DFT results

[rev-vdW-DF2] interstitial P atom in the subsurface layers of the Co/Si-terminated CoSi2(110) slab, 1.2 P atoms/nm², most stable site up to 2.15 Å deep: vertical position of P above the clean surface's outermost atoms = -2.18 angstrom, d_min(P–Co) = 2.22 angstrom, d_min(P–Si) = 2.25 angstrom, Bader charge on P = -0.79 e
[rev-vdW-DF2] atomic phosphorus incorporated interstitially just below the (10-11)-oriented Ru surface, 1.5 P atoms/nm², most stable site 2.15 to 4.3 Å deep (remark: metastable, as a structure with a displaced host atom lies over 1 eV lower): vertical position of P above the clean surface's outermost atoms = -3.06 angstrom, d_min(P–Ru) = 2.16 angstrom, Bader charge on P = 0.17 e
[rev-vdW-DF2] interstitial P in the subsurface of Si-terminated IrSi(011), axes b < a < c, 1.3 P atoms/nm², most stable site 2.15 to 4.3 Å deep (remark: a whole plane shifted sideways, so it may depend on the slab's size): vertical position of P above the clean surface's outermost atoms = -4.30 angstrom, d_min(P–Si) = 2.18 angstrom, d_min(P–Ir) = 2.22 angstrom, Bader charge on P = -0.12 e